IrCo$_{3}$Si$_{4}$ (iridium cobalt silicide) (R3, No. 146), Fe$_\text{Ir}$, 1/4 substitution / r²SCAN+rVV10 / calculated electronic gap between occupied and empty levels: 0.000 eV